{"compound": "GeSi3C", "space_group": "R-3m", "system": "(11-20) surface, 3.6 Å film", "method": "DFT (PBEsol)", "remark": "doubtful", "density of states N(E) averaged over approximately EF ± 0.2 eV [states/eV per atom]": 0.516}
{"compound": "(100)-oriented RhSn4 surface", "space_group": "P4/nbm", "system": "12.6 Å thick", "method": "r²SCAN+SOC", "density of states N(E) averaged over approximately EF ± 0.2 eV [states/eV per atom]": 0.465}
{"compound": "La2O", "space_group": "P4/mmm", "method": "DFT (r2SCAN)", "density of states N(E) averaged over approximately EF ± 0.2 eV [states/eV per atom]": 0.923, "mean Fermi speed [10⁵ m/s]": 4.170}
{"compound": "(100)-oriented MoPd3 surface", "space_group": "I4/mmm", "system": "7.7 Å thick", "method": "vdW-DF3-opt2", "density of states N(E) averaged over approximately EF ± 0.2 eV [states/eV per atom]": 1.072}
{"compound": "(100)-oriented Y2Mo2Ge2C surface", "space_group": "C2/m", "system": "4.6 Å thick", "method": "DFT (r2SCAN)", "density of states N(E) averaged over approximately EF ± 0.2 eV [states/eV per atom]": 0.526}
{"compound": "(100)-oriented CaZn2Sn2 surface", "space_group": "I4/mmm", "system": "6.7 Å thick", "method": "WC", "density of states N(E) averaged over approximately EF ± 0.2 eV [states/eV per atom]": 0.549}
{"compound": "(100)-oriented Ti5Ge surface", "space_group": "Cmmm", "system": "3.9 Å thick", "method": "DFT (r2SCAN)", "density of states N(E) averaged over approximately EF ± 0.2 eV [states/eV per atom]": 1.326}
{"compound": "InBi2Te4", "space_group": "R-3m", "system": "nanosheet, 2-layer", "method": "r²SCAN+D3(BJ)", "density of states N(E) averaged over approximately EF ± 0.2 eV [states/eV per atom]": 0.444}
{"compound": "Mg2Sc6N", "space_group": "Fm-3m", "method": "DFT (PBEsol)", "density of states N(E) averaged over approximately EF ± 0.2 eV [states/eV per atom]": 1.130, "Hill shear modulus [GPa]": 41.74, "Hill-averaged Young's modulus [GPa]": 103.2, "elastic constant C11 [GPa]": 96.71, "elastic constant C12 [GPa]": 49.41, "elastic constant C44 [GPa]": 61.05}
{"compound": "(11-20)-oriented Ru2PtNi surface", "space_group": "R3m", "system": "6.7 Å thick", "method": "DFT (PBEsol)", "density of states N(E) averaged over approximately EF ± 0.2 eV [states/eV per atom]": 1.422}
{"compound": "(10-11)-oriented Ti2Se3 surface", "space_group": "R-3c", "system": "10.3 Å thick", "method": "DFT (PBEsol)", "density of states N(E) averaged over approximately EF ± 0.2 eV [states/eV per atom]": 0.643}
{"compound": "(010)-oriented Ir2NiCu2Al5 surface", "space_group": "Amm2", "system": "4.2 Å thick", "method": "hybrid DFT (HSE06)", "density of states N(E) averaged over approximately EF ± 0.2 eV [states/eV per atom]": 0.350}
{"compound": "PtNi3", "space_group": "C2/m", "system": "(010) surface, 3.9 Å film", "method": "DFT (r2SCAN)", "density of states N(E) averaged over approximately EF ± 0.2 eV [states/eV per atom]": 1.147, "spin polarization near the Fermi level [%]": -75.40, "highest spin magnetic moment among all atomic sites [μB]": 0.939}
{"compound": "(001)-oriented Au5Ag2In3 surface", "space_group": "C2/c", "system": "10.3 Å thick", "method": "r²SCAN+SOC", "density of states N(E) averaged over approximately EF ± 0.2 eV [states/eV per atom]": 0.300}
{"compound": "(001)-oriented YCu4P2 surface", "space_group": "P4_2/mnm", "system": "7.5 Å thick", "method": "HISS", "density of states N(E) averaged over approximately EF ± 0.2 eV [states/eV per atom]": 0.197}
{"compound": "TaW2Mo", "space_group": "Imm2", "method": "r²SCAN+SOC", "density of states N(E) averaged over approximately EF ± 0.2 eV [states/eV per atom]": 0.356, "mean Fermi speed [10⁵ m/s]": 7.567}
{"compound": "ZrRu2Si2", "space_group": "I4/mmm", "method": "DFT (r2SCAN)", "density of states N(E) averaged over approximately EF ± 0.2 eV [states/eV per atom]": 0.339}
{"compound": "(001)-oriented Au3CuIn surface", "space_group": "P2_1/c", "system": "4.2 Å thick", "method": "r²SCAN+SOC", "density of states N(E) averaged over approximately EF ± 0.2 eV [states/eV per atom]": 0.288}
{"compound": "(100)-oriented TiAl6 surface", "space_group": "C2/m", "system": "4.7 Å thick", "method": "HSEsol", "remark": "doubtful", "density of states N(E) averaged over approximately EF ± 0.2 eV [states/eV per atom]": 0.391}
{"compound": "La2Rh2Pd", "system": "(100) film, about 9 Å thick (on the ordered crystal's own axes)", "method": "vdW-DF-cx", "density of states N(E) averaged over approximately EF ± 0.2 eV [states/eV per atom]": 0.660}
{"compound": "(100)-oriented Nb5Co surface", "space_group": "Cmmm", "system": "9.1 Å thick", "method": "DFT (r2SCAN)", "density of states N(E) averaged over approximately EF ± 0.2 eV [states/eV per atom]": 1.139}
{"compound": "BaCu", "space_group": "R-3m", "system": "(11-20) surface, 4.4 Å film", "method": "DFT (PBEsol)", "density of states N(E) averaged over approximately EF ± 0.2 eV [states/eV per atom]": 0.579}
{"compound": "MgZrRhZn", "space_group": "F-43m", "system": "(110) surface, 6.8 Å film", "method": "r²SCAN-L", "density of states N(E) averaged over approximately EF ± 0.2 eV [states/eV per atom]": 0.795}
{"compound": "(010)-oriented MoPd5 surface", "space_group": "Cmmm", "system": "5.8 Å thick", "method": "DFT (LDA)", "density of states N(E) averaged over approximately EF ± 0.2 eV [states/eV per atom]": 1.087}
{"compound": "Sr2AgGe2", "space_group": "C2/m", "method": "DFT (r2SCAN)", "density of states N(E) averaged over approximately EF ± 0.2 eV [states/eV per atom]": 0.407}
{"compound": "(100)-oriented AuAg2In surface", "space_group": "I-4m2", "system": "8.3 Å thick", "method": "MS1", "remark": "doubtful", "density of states N(E) averaged over approximately EF ± 0.2 eV [states/eV per atom]": 0.310}
{"compound": "(100)-oriented MgAu8Ga2 surface", "space_group": "C2/m", "system": "14.2 Å thick", "method": "DFT (r2SCAN)", "density of states N(E) averaged over approximately EF ± 0.2 eV [states/eV per atom]": 0.253}
{"compound": "(001)-oriented LaRhSn2 surface", "space_group": "Cmcm", "system": "9.2 Å thick", "method": "DFT (LDA)", "density of states N(E) averaged over approximately EF ± 0.2 eV [states/eV per atom]": 0.745}
{"compound": "(110)-oriented ZrRuRhGa surface", "space_group": "F-43m", "system": "11.0 Å thick", "method": "SCAN+rVV10", "density of states N(E) averaged over approximately EF ± 0.2 eV [states/eV per atom]": 0.468}
{"compound": "YGa3", "space_group": "R-3m", "system": "(10-11) surface, 10.4 Å film", "method": "WC", "density of states N(E) averaged over approximately EF ± 0.2 eV [states/eV per atom]": 0.412}
{"compound": "(100)-oriented Ir3RhAl4 surface", "space_group": "I4/mmm", "system": "8.4 Å thick", "method": "HSE12", "density of states N(E) averaged over approximately EF ± 0.2 eV [states/eV per atom]": 0.325}
{"compound": "(100)-oriented Co2PdSi2 surface", "space_group": "P4/mbm", "system": "13.2 Å thick", "method": "WC", "density of states N(E) averaged over approximately EF ± 0.2 eV [states/eV per atom]": 0.663}